First-principles data

formula & space group & theory & result \\
\hline
C$_9$H$_8$ClNO$_3$ & P-1 & r²SCAN+rVV10 shifted to the HSE06 gap & refractive index for 589 nm light polarised at an angle of 45° to the b-axis 1.55; refractive index at 589 nm in a direction 35° from the a axis 1.83; index of refraction at 589 nm for light polarized 41° from the c-axis 2.02 \\
Ca$_2$Au$_6$Sn & P-3m1 & r2SCAN & width of the photon-energy range with hyperbolic dispersion 0.00 eV; mean imaginary dielectric constant ε₂ due to interband transitions at wavelengths of 800 to 2500 nm 46 \\
CaMgZn & Pbcm & r2SCAN & average Bader charge of Ca 1.31 e; average Bader charge of Mg 1.03 e; average Bader charge of Zn -2.34 e \\
Ba$_3$ScAs$_3$ & P2$_1$/c & r²SCAN+rVV10 & modulus of elasticity in shear 13.5 GPa; modulus of elasticity 35.9 GPa; transverse contraction ratio 0.33; density 4.66 g cm⁻³; bulk modulus 34.4 GPa; universal anisotropy index (5G_V/G$_R$ + K$_V$/K$_R$ − 6) 1.2 \\